At the r²SCAN+D3(BJ) level, C₆H₂Br₄ [P2₁/c] shows an average electron effective mass of 1.41 m₀.

According to PBEsol, BaY₂Hg₄ [Immm] has a density of states within about 0.2 eV of the Fermi energy of 0.745 states/eV per atom.

According to SG4, Sr2Pd2Ag [Immm] has a heat of formation of -0.4 eV per atom.

According to TPSSh, C₁₄H₁₄N₄O₆ [P1̄] has a computed band gap of 3.0 eV.